Q: What does DFT (r2SCAN) give for substitutional F on the O site next to a H interstitial defect in alpha-Al2O3 [R-3c, rhombohedral] (lowest-energy configuration for each charge state) (remark: the pair may not be bound; not checked against measurements)?
A: The charge-state transition level (2+/0) referenced to the VBM is 4.06 eV, the pressure coefficient of the (+2/0) transition level relative to the valence band maximum is -5 meV/GPa and the pressure coefficient of EC − ε(+2/0) is 54 meV/GPa.